Computed values

monoclinic Sc$_{4}$O$_{4}$IBr$_{3}$ [#8] | HSE06+D3(BJ) | formation energy: -3.06 eV per atom
BeCd4S5 [I-4], at 2 GPa | HSE06 | calculated smallest direct gap: 2.682 eV
BeZnSi2Sb2P2 [C2] | BLYP | calculated band gap: 0.52 eV
rhombohedral Ag$_{2}$MgSnCl$_{6}$ [#146] | HSE06 | lowest optical phonon at the zone centre (negative if imaginary): 21.31 cm⁻¹
monoclinic Ta$_{2}$O$_{5}$ [#12], +2% biaxial strain in the (100) plane | r2SCAN | lowest optical phonon at the zone centre (negative if imaginary): 108.5 cm⁻¹ | mean electronic relative permittivity: 3.498 | long-wavelength refractive index (mean over directions): 1.870 [observed: unstrained Ta2O5 (phase not stated): electronic permittivity 4.84 (from refractive index squared), refractive index 2.28 (at 400 nm)]
tetragonal AgAl$_{3}$P$_{2}$Te$_{2}$ [#115] | PET-MAD-S 1.6 (machine-learned potential) | formation energy: -0.54 eV per atom
Cu2Al [P21/m] | PBEsol | density: 6.886 g/cm³ | mean distance to the nearest neighbour: 2.488 Å | lattice constant a: 4.055 Å | lattice constant b: 2.992 Å | lattice constant c: 6.361 Å | β of the conventional cell: 105.7 °
W8Hg [I4/mmm], +1.2% uniaxial strain along [001] | PBEsol | volume: 16.2 Å³ per atom
monoclinic Hg$_{2}$Ge$_{2}$N$_{3}$As [#5] | r2SCAN | lowest optical phonon at the zone centre (negative if imaginary): 36.31 cm⁻¹
bcc SF$_{6}$ [#229], at 8 GPa | MACE-MPA-0+D3(BJ) (machine-learned potential) | lowest optical phonon at the zone centre (negative if imaginary): -100.6 cm⁻¹
tetragonal HfTa$_{5}$Sn$_{2}$ [#115] | r2SCAN | density: 14.44 g/cm³ | mean distance to the nearest neighbour: 2.736 Å | lattice constant a: 5.339 Å | lattice constant c: 5.329 Å | mean distance from Hf to its 14 nearest neighbours: 3.107 Å | mean distance from Ta to its 14 nearest neighbours: 3.099 Å
orthorhombic Na$_{4}$InI$_{5}$ [#71] | HSE06 | calculated band gap: 3.02 eV
trigonal Sn$_{3}$S$_{5}$Te [#156] | revTPSS | density of states within about 0.2 eV of the Fermi level: 0.165 states/eV per atom
cubic Y$_{3}$SnAs$_{4}$ [#221] | LDA | formation energy: -1.16 eV per atom
rhombohedral RbScTe$_{2}$ [#166], +1% uniaxial strain along [1-100], other dimensions held | PET-OMat-S (machine-learned potential) | energy relative to the unstrained cell: 0.559 meV/atom | uniaxial stress, positive in tension: 0.515 GPa
tetragonal Ta$_{2}$Te [#129] | r²SCAN+rVV10 (remark: doubtful: it includes the strain energy of another functional's geometry) | formation energy: -0.24 eV per atom
tetragonal MnNiCu$_{2}$ [#139] | PBEsol | elastic constant C12: 159.0 GPa | elastic constant C13: 139.3 GPa | elastic constant C33: 234.5 GPa | elastic constant C44: 107.5 GPa | largest spin moment on one atom: 3.413 μB | Poisson's ratio (Hill average): 0.324
monoclinic LaLu$_{2}$F$_{3}$At$_{6}$ [#8] | HSE06+D3(BJ) | volume: 28.7 Å³ per atom
orthorhombic AgGaSSe [#24] | r2SCAN | volume: 23.1 Å³ per atom
trigonal Ti$_{3}$RuAl$_{2}$N$_{2}$ [#156] | r2SCAN | volume: 13.1 Å³ per atom
monoclinic LaInSe$_{3}$ [#11], on the lattice of YInSe3 | PBEsol (remark: without LO-TO splitting) | highest zone-center phonon frequency: 251 cm⁻¹
orthorhombic TaW$_{3}$Mo$_{4}$ [#47], -0.75% biaxial strain in the (100) plane | r2SCAN (remark: doubtful) | energy relative to the unstrained cell: 3.132 meV/atom
Ca2RhNi2 [Immm] | HSE06 | density of states within about 0.2 eV of the Fermi level: 0.289 states/eV per atom
Zr2Ta2CN [P2/m] | SG4 | volume: 14.7 Å³ per atom
monoclinic Y$_{2}$ScCu$_{2}$AgO$_{6}$ [#5] | r2SCAN | mean electronic relative permittivity: 4.886 | long-wavelength refractive index (mean over directions): 2.210
orthorhombic ordered Cd$_{0.25}$Mg$_{0.75}$O [#65] | PBEsol | mean electron effective mass: 0.27 electron masses
CrCdGaF6 [P312] | LDA+U (remark: doubtful: it relaxed to a cell whose proportions differ from the given one's by over 8%) | mean electron effective mass: 1.54 electron masses
Sc2RuMg2 [I4/mmm] | HSE06 | density of states within about 0.2 eV of the Fermi level: 0.369 states/eV per atom
C11b Cr$_{2}$Al, +1.6% biaxial strain in the (110) plane | PBEsol | volume: 12.5 Å³ per atom
CuGa3P2Se2 [P-4m2] | SG4 | bulk modulus: 78 GPa
hexagonal MoCu$_{2}$ [#191] | r2SCAN | resistivity times mean free path, ρλ (along c): 5.726 10⁻¹⁶ Ω m²
Sn5SSe2Te2 [R3m], on the lattice of Pb5SSe2Te2 | HISS | calculated smallest direct gap: 0.566 eV